monoclinic K2UGeS4 [No. 10] / r²SCAN+rVV10 / energy offset ΔE to the next same-spin valence band: 0.39 eV